NaYIn2Br6 in R3, +1.8% shear strain between [0001] and [11-20] by PET-MAD-S 1.6 (machine-learned potential) → energy relative to the unstrained cell 0.268 meV/atom, shear stress 0.139 GPa
La2Ru3Fe in R-3m by SevenNet-l3i5 (machine-learned potential) → volume 18.8 Å³ per atom
Na2ScInCl6 in R3 by r2SCAN → lowest optical phonon at the zone centre (negative if imaginary) 43.52 cm⁻¹, mean electronic relative permittivity 3.203, long-wavelength refractive index (mean over directions) 1.790, birefringence (extraordinary less ordinary index) 0.001
Ta2WTiC2 in Pm by HSE06 → theoretical band gap 0.00 eV
H5NBr2 in Imm2, external pressure of 6 GPa by HSE06+BSE → binding energy of the lowest direct exciton 0.981 eV, energy of the lowest bright exciton 5.326 eV, refractive index at 589 nm with excitons 1.949
SrPb2F6 in Immm by PBEsol → shear modulus (Hill average) 26.81 GPa, Young's modulus (Hill average) 71.87 GPa, Poisson's ratio (Hill average) 0.340, longitudinal speed of sound in a polycrystal 4.035 km/s, transverse speed of sound in a polycrystal 1.985 km/s
chalcopyrite AgAlSe2 in I-42d, +2% uniaxial strain along [100], other dimensions held by HSE06 → theoretical smallest direct gap 2.260 eV [experimental value: unstrained AgAlSe2 (chalcopyrite, I-42d): band gap 2.55 eV]
InGa3P2Sb2 in P3m1 by r²SCAN+D3(BJ)-ATM → theoretical band gap 0.00 eV
PtPbBiO6 in P312 by r2SCAN → energy of formation -0.86 eV per atom
P2O2Se in I4/mmm by MS2 → density of states within about 0.2 eV of the Fermi level 0.128 states/eV per atom
Hf2MoIn in Cmmm by HSE06 → volume 20.1 Å³ per atom
CuZn2AlSe4 in I-42m by optB88-vdW → hole mass (harmonic mean over directions) 0.353 m_e
IrCu3 in P-6m2 by mBEEF → energy of formation 0.07 eV per atom
Zr2CuAs4 in P-4m2 by HISS → theoretical band gap 0.00 eV
Z-phase TaCrN, -0.5% biaxial strain parallel to (100) by r2SCAN → lowest optical phonon at the zone centre (negative if imaginary) 111.9 cm⁻¹
NbAs2 (niobium diarsenide) in C2/m by HISS+SOC (remark: doubtful: the gap is so narrow that the bands may be crossed or inverted) → theoretical smallest direct gap 0.290 eV